Simulation summary

hexagonal RhTe2Y6 (space group P-62m) / r2SCAN+rVV10 / electrons outside the atoms per formula unit: 0.27
LaCrSnO6 (space group P-31c) / r2SCAN+U / magnetisation: 0.097 T